First-principles data

The (11-20) surface of Nb3S4 (space group P63/m) was studied in r2SCAN, where its WF equals 4.72 eV.
AgInS2 (space group P-4m2) was studied in an optimally tuned hybrid (PBE-based), where its tuned short-range exact-exchange admixture equals 26.5 % and its quadratic spread of the Wannier function used to tune the functional equals 2.05 Å².
Within r2SCAN+U, SrNi2(AsO4)2 (space group R-3) is found to have a magnetic moment per atom of 0.00 μ_B/atom.
Hg16Cd16O31Te (space group Cm, No. 8) was studied in r2SCAN, where its formation enthalpy equals -0.81 eV/atom.
Within the study of adsorption in HSE06+D4 (starting from r2SCAN+rVV10's structures), the (112) surface of ZnBeTe2 (space group P-4m2) is found to have an energy of adsorption of CO from the D4-corrected HSE06 hybrid functional of -0.88 eV.
Within r2SCAN+rVV10, shandite Co3InSnS2 is found to have a theoretical density of 7.41 g cm⁻³, an energy above the convex hull of competing phases of 14 meV/atom and a cohesive energy of the solid of 4.25 eV/atom.
A neutral copper vacancy in CuCdAlTe3 (space group C2221, No. 20) (Cu-rich) was studied in r2SCAN+rVV10, where its energy of formation equals 0.36 eV.
Within a fit to the RPA's screening (on r2SCAN's bands), gurimite (Ba3V2O8) is found to have a range-separation parameter μ of 1.38 Å⁻¹.